Simulation summary

Mg$_{3}$Na$_{2}$Cl$_{8}$ in R$\bar{3}$m, No. 166 / r2SCAN / hole effective mass m$_{h}$* in the (001) plane: 3.6 mₑ / m$_{h}$* along c: 13 mₑ